Calculated properties

Crystal & Symmetry & Case & Functional & Remark & log10 of the vacancy-to-host-atom ratio at which half of the nitrogen is trapped at 100 °C & log10 of the vacancy-to-host-atom ratio at which half of the nitrogen is trapped at 400 °C & log10 of the vacancy-to-host-atom ratio at which half of the nitrogen is trapped at 800 °C \\
\hline
trinickel aluminide & Pm-3m, no. 221 & one N atom captured by the Al monovacancy & r²SCAN+rVV10 on rescaled r²SCAN geometries & not checked against measurements; run without spin, though r2SCAN would give the crystal moments & -7.8 & -5.2 & -4.0 \\
tungsten carbide & P-6m2, no. 187 & one N atom captured by the W monovacancy & DFT-r2SCAN & not checked against measurements & -61.6 & -34.7 & -22.2 \\